Compound & Space group & System & Method & Remark & Result & experimental value \\
\hline
Cs2SnBr2Cl4 & I4/mmm & Se substituting for Br, 1 in 8 & WC & - & substitution energy 2.5 eV & - \\
rhombohedral chromium triiodide & - & 2D sheet, 2L & rVV10 & - & ionization potential 5.8 eV & - \\
tetragonal Ru$_4$RhAl$_5$(101) & P4/m & 10.8 Å thick layer & r2SCAN+SOC & - & density of states within about 0.2 eV of the Fermi energy 0.741 states/eV per atom & - \\
tetragonal ordered Ta$_{0.5}$Nb$_{0.5}$Mo & P4/mmm & - & PBEsol & without LO-TO splitting & ω$_{max}$(Γ) 260 cm⁻¹ & - \\
2H-MoTe2 & P63/mmc & Ir substituting for Mo, 1 in 8 & SCAN+rVV10 & - & substitution energy 1.5 eV & - \\
hexagonal TaCo & P6$_3$/mmc & - & r2SCAN & - & V/N 14 Å³/atom & - \\
Ni5Zn2As & I4/mmm & - & PET-OMat-S (machine-learned potential) & - & C$_{44}$ 81.30 GPa; Poisson's ratio (Hill) 0.335; polycrystalline longitudinal sound velocity 5.243 km/s; transverse wave speed c$_T$ in a polycrystalline solid 2.613 km/s; Θ$_D$ (elastic) 383.9 K & - \\
tetragonal ordered In$_{2.5}$Ga$_{0.5}$S$_4$ & I-4 & neutral In interstitial ($\mathrm{In_{i}}$), 28-site supercell & rev-vdW-DF2 & - & density of states within about 0.4 eV of the Fermi energy 0.248 states/eV per atom & - \\
triclinic LaY$_3$Cu$_4$S$_4$Te$_4$ & P1 & - & PBEsol & - & calculated bandgap energy 0.4 eV & - \\
Y3NbO7 & C2221 & - & r2SCAN & - & harmonic average of the effective mass of holes over crystal directions 1.869 m0; G$_{Hill}$ 82.84 GPa; aggregate Young's modulus Y (VRH) 209.1 GPa; Poisson's ratio (Hill) 0.262; polycrystalline longitudinal sound velocity 6.930 km/s; transverse wave speed c$_T$ in a polycrystalline solid 3.935 km/s & Y3NbO7 (Fm-3m): Young's modulus = 236 GPa \\
hexagonal Ca$_2$Pd$_3$Sb & P6$_3$/mmc & - & PBEsol & - & lowest optical-branch frequency at the BZ center (negative for an imaginary mode) 59.94 cm⁻¹ & - \\
monoclinic HfZrVS$_6$ & Cm & 2D sheet, 2L & r2SCAN+D3(BJ) & - & cleavage energy E$_{cl}$ 0.4 J m-2 & - \\
A15 V$_3$Co & - & Zn-on-Co substitution ($\mathrm{Zn_{Co}}$), 1/8 substitution & PET-OMat-S (machine-learned potential) & - & substitution energy 0.8 eV & - \\
monoclinic Lu$_4$PdAuCu$_2$ & Pm & - & rMS-RPBEl & doubtful: it includes the strain energy of another functional's geometry & ΔH$_{mix}$ relative to Lu$_2$AuCu (Pmc21) and Lu$_2$PdCu (Pmc21) -0.822 meV/atom & - \\
tetragonal MnFe$_2$MgN & P4/mmm & - & r2SCAN+rVV10 & - & density of states within about 0.4 eV of the Fermi energy 0.494 states/eV per atom; spin polarization P close to the Fermi level -70.64 %; largest local spin magnetic moment μ$_{spin}$ 3.264 μ_B & - \\
trigonal SrSbAsO$_6$(11-20) & P312 & 10.2 Å thick layer & HSE06 & - & calculated lowest direct bandgap 4.277 eV & - \\
monoclinic ordered CdSe$_{0.875}$Te$_{0.125}$ & Pm & neutral vacant Se site (VSe) (site 2 of 5), supercell size: 32 atoms, reference: pure elements & HSE06 & - & ΔE$_f$ 3.2 eV & - \\
Sr2Ca2SiGe & Imma & - & LDA (VWN) & - & calculated bandgap energy 0.3 eV & - \\
tetragonal CoPt$_2$Ni(110) & P4/mmm & 3.8 Å thick layer & r2SCAN & doubtful: two programs disagree under PBEsol & density of states within about 0.2 eV of the Fermi energy 0.957 states/eV per atom & - \\
Al2SiSe & I-42d & - & PBEsol & - & Θ$_D$ (elastic) 383.6 K & - \\
tetragonal YMo$_2$Si$_2$C & P4/mmm & neutral vacant Y site (VY), supercell size: 48 atoms, reference: pure elements & HSE06 & doubtful: it includes the strain energy of another functional's geometry & ΔE$_f$ 4.8 eV & - \\
orthorhombic CaMg$_2$Rh(010) & Pnma & 11.7 Å thick layer & optPBE-vdW & doubtful & density of states within about 0.2 eV of the Fermi energy 0.461 states/eV per atom & - \\
hexagonal LaAgPb(11-20) & P6$_3$mc & 4.9 Å thick layer & SOGGA & doubtful: the gap is so narrow that the bands may be crossed or inverted & calculated lowest direct bandgap 0.370 eV & - \\
cubic Hf$_6$Zr$_2$N & Fm-3m & neutral vacant Zr site (VZr), supercell size: 36 atoms, reference: pure elements & PET-OMAD-S (machine-learned potential) & - & ΔE$_f$ 2.4 eV & - \\